Simulation summary

formula, symmetry, system, functional, unit-cell edge length a [angstrom], c [angstrom], ρ [g cm⁻³], mean NN distance [angstrom], d_min(Ge–first shell) [angstrom], maximum first-shell Ge–neighbour separation r_max [angstrom]
GeSb6S10, R-3m, at 1 gigapascals, r²SCAN+rVV10, 3.860, 91.51, 4.741, 2.683, 2.692, 2.692